Q: What does DFT-LDA give for Au2Ag2Mg6Ba (space group Amm2, orthorhombic) (remark: doubtful: it includes the strain energy of another functional's geometry)?
A: The energy of mixing ΔE_mix (reference states: BaMg6Ag4 and BaMg6Au4, both in space group P-6m2) is -9.151 meV atom⁻¹.

Task: estimate the r2SCAN+D4 result for BaMg6AgAu3 (space group Amm2) (remark: doubtful: it includes the strain energy of another functional's geometry).
Answer: energy of mixing ΔE_mix (reference states: BaMg6Ag4 and BaMg6Au4, both in space group P-6m2) -7.097 meV atom⁻¹